Computed values

Crystal	Space group	Method	Remark	Result
Ba3Cu2F12	Pnnm	r²SCAN	-	ΔE$_{hull}$ 0.0 meV atom⁻¹; cohesive energy 4.52 eV per atom; density 5.21 g/cm3
tetragonal LiZnPSe$_4$	No. 82	r2SCAN+rVV10 shifted to the HSE06 gap	-	n$_{⊥c}$ (λ = 589 nm) 2.58; refractive index along the c axis at 589 nm 2.46
monoclinic tribarium tungstate (Ba$_3$WO$_6$)	No. 12	HSE06	-	computed band gap E$_g$ 4.04 eV
Ba2SiAs3	Cmce	r2SCAN+rVV10	-	ρλ product along the least favorable axis 152 ×10⁻¹⁶ Ω m²
C13H12Br2N2Zn	P-1	r2SCAN+rVV10	-	N 2p electron count per atom (filled states) 3.6; DOS-weighted average of E − E$_{VBM}$ over occupied N 2p states -5.23 eV; H 1s electron count per atom (filled states) 0.7; DOS-weighted average of E − E$_{VBM}$ over occupied H 1s states -5.66 eV; Zn 3d electron count per atom (filled states) 10; DOS-weighted average of E − E$_{VBM}$ over occupied Zn 3d states -5.67 eV
triclinic C$_{18}$H$_{26}$N$_2$O$_{20}$Yb$_2$	No. 2	r2SCAN+rVV10	-	atomic volume 9.6 Å³ per atom
Co$_3$O$_2$(BO$_3$) ludwigite	-	r2SCAN+U	-	K/μ 2.44; speed of longitudinal sound waves 7.38 km/s; transverse sound velocity 3.80 km/s; average sound velocity 4.25 km/s; characteristic Debye temperature Θ 604 K; minimal lattice thermal conductivity (k$_{min}$) 1.9 W m⁻¹ K⁻¹
orthorhombic BaAg$_2$Al$_5$	No. 71	r²SCAN	-	absorptive part of the interband relative permittivity at 0.5 eV 31; absorptive part of the interband relative permittivity at 0.75 eV 23; absorptive part of the interband relative permittivity at 1 eV 20; absorptive part of the interband relative permittivity at 1.25 eV 29; absorptive part of the interband relative permittivity at 1.5 eV 28; absorptive part of the interband relative permittivity at 2 eV 36
orthorhombic Na$_5$CaH$_7$	No. 63	r²SCAN	-	band gap E$_g$ neglecting spin-orbit coupling (r2SCAN) 3.58 eV
monoclinic BaFe(PO$_4$)$_2$	No. 12	r2SCAN+U	-	ρλ product along the least favorable axis 443 ×10⁻¹⁶ Ω m²; degree of spin polarization of the current 99 %
triclinic MgNiCo$_2$O$_6$	No. 2	r2SCAN+U	-	computed smallest direct gap 1.14 eV
monoclinic Cu$_2$In$_2$TeS$_3$	No. 5	HSE06	-	computed smallest direct gap 1.04 eV; computed E$_g$ (with SOC) 0.99 eV; computed direct band gap with SOC 0.99 eV
Ba2ZnSn	P21/m	r²SCAN	-	Ba 5p electron count per atom (filled states) 6.0; occupied Ba 5p band center relative to the Fermi level -14.32 eV; Zn 3d electron count per atom (filled states) 10; occupied Zn 3d band center relative to the Fermi level -7.36 eV; Sn 5s electron count per atom (filled states) 1.8; occupied Sn 5s band center relative to the Fermi level -6.85 eV
orthorhombic YScPd$_2$Al$_4$	No. 38	r²SCAN	-	G-modulus 57.0 GPa; Young's modulus (Y) 145 GPa; lateral contraction ratio ν 0.27; density 5.21 g/cm3; B 104 GPa; universal elastic anisotropy index 0.58
monoclinic Ba$_3$In$_2$Sb$_4$	No. 12	r2SCAN+rVV10	-	ε$_1$ at 633 nm 15; imaginary part of the dielectric function at 633 nm 15
Zr3AuZn2	P4/mmm	r²SCAN	-	absorptive part of the interband relative permittivity at 0.5 eV 51; absorptive part of the interband relative permittivity at 0.75 eV 47; absorptive part of the interband relative permittivity at 1 eV 34; absorptive part of the interband relative permittivity at 1.25 eV 31; absorptive part of the interband relative permittivity at 1.5 eV 23; absorptive part of the interband relative permittivity at 2 eV 23
trigonal Au$_2$SbTe$_2$	No. 164	r2SCAN+rVV10	-	absorptive part of the interband relative permittivity at 0.5 eV 105; absorptive part of the interband relative permittivity at 0.75 eV 47; absorptive part of the interband relative permittivity at 1 eV 45; absorptive part of the interband relative permittivity at 1.25 eV 38; absorptive part of the interband relative permittivity at 1.5 eV 31; absorptive part of the interband relative permittivity at 2 eV 25
SrCu5Ge2	Immm	r²SCAN	-	absorptive part of the interband relative permittivity at 3 eV 6.9; absorptive part of the interband relative permittivity at 5 eV 7.3
cubic Mn$_3$Cr$_2$Si$_3$O$_{12}$	No. 230	r2SCAN + SOC	-	Cr orbital moment for magnetization along the a axis -0.025 μ_B
tetragonal Mn$_2$Fe$_2$Ni$_2$GaAl	No. 115	r²SCAN	-	manganese 3d density of states at the Fermi energy per eV per manganese atom 0.51; iron 3d density of states at the Fermi energy per eV per iron atom 0.98; nickel 3d density of states at the Fermi energy per eV per nickel atom 0.37; gallium 4s density of states at the Fermi energy per eV per gallium atom 0.026; gallium 4p density of states at the Fermi energy per eV per gallium atom 0.23; aluminum 3p density of states at the Fermi energy per eV per aluminum atom 0.22
rhombohedral Eu$_3$As$_2$S$_8$	No. 167	r2SCAN+rVV10	-	K/μ 2.99; speed of longitudinal sound waves 3.29 km/s; transverse sound velocity 1.58 km/s; average sound velocity 1.78 km/s; characteristic Debye temperature Θ 181 K; minimal lattice thermal conductivity (k$_{min}$) 0.42 W m⁻¹ K⁻¹
tetragonal SrPd$_2$Zn$_4$	No. 136	r²SCAN	-	elastic stiffness constant C$_{11}$ 106 GPa; elastic stiffness constant C$_{12}$ 73.9 GPa; elastic stiffness constant C$_{13}$ 77.0 GPa; elastic stiffness constant C$_{33}$ 144 GPa; elastic stiffness constant C$_{44}$ 36.5 GPa; elastic stiffness constant C$_{66}$ 37.6 GPa
triclinic C$_{12}$H$_{17}$Cl$_2$N$_2$O$_3$Re	No. 1	r²SCAN	-	band gap E$_g$ neglecting spin-orbit coupling (r2SCAN) 1.40 eV
rhombohedral Y$_4$C$_2$Se	No. 166	r2SCAN+rVV10	-	Y 4d electron count per atom (filled states) 1.8; C 2p electron count per atom (filled states) 3.4; occupied C 2p band center relative to the Fermi level -1.93 eV; Se 4p electron count per atom (filled states) 4.6; occupied Se 4p band center relative to the Fermi level -4.08 eV
rhombohedral Li$_3$CeTe$_3$	No. 148	r2SCAN+rVV10 shifted to the HSE06 gap	-	n$_{⊥c}$ (λ = 589 nm) 2.30; refractive index along the c axis at 589 nm 2.31
trigonal CrNpMoO$_6$	No. 163	r2SCAN+U	-	unsigned on-site spin magnetic moment (Cr, w/ SOC) 2.39 μ_B; unsigned on-site spin magnetic moment (Np, w/ SOC) 1.35 μ_B; unsigned on-site spin magnetic moment (Mo, w/ SOC) 1.73 μ_B; total spin mag. moment incl. SO coupling 6.92 μB per formula unit
tetragonal FeNiAs	No. 129	r²SCAN	-	g(E$_F$) 0.69 per eV per atom
orthorhombic RbCuPuS$_3$	No. 63	r2SCAN+rVV10	-	unsigned on-site spin magnetic moment (Pu, w/ SOC) 3.89 μ_B; total spin mag. moment incl. SO coupling 3.86 μB per formula unit
monoclinic Ag$_2$CdGeTe$_2$Se$_2$	No. 5	r2SCAN+rVV10 shifted to the HSE06 gap	-	long-wavelength refractive index 3.06; high-frequency dielectric constant 9.38; n(589 nm) 3.21; birefringence in the long-wavelength limit 0.178; birefringence at 589 nm 0.825; direct absorption edge (α = 1 μm⁻¹) 0.85 eV
triclinic TlRu(HF$_2$)F$_4$	No. 1	HSE06	-	computed band gap E$_g$ 2.66 eV
cubic La$_3$Co$_4$Al$_4$	No. 217	r²SCAN	With all its spins parallel, the crystal lies 27 meV per spin above this order in r2SCAN, which is far less than in the model. So its spins don't follow the model, and none of these values can be relied on	paramagnetic Curie temperature θ$_p$ -335 K
C13H12N4O9S	P-1	r2SCAN+rVV10	-	C 2p electron count per atom (filled states) 2.7; DOS-weighted average of E − E$_{VBM}$ over occupied C 2p states -4.89 eV; H 1s electron count per atom (filled states) 0.6; DOS-weighted average of E − E$_{VBM}$ over occupied H 1s states -6.57 eV; O 2p electron count per atom (filled states) 4.6; DOS-weighted average of E − E$_{VBM}$ over occupied O 2p states -3.44 eV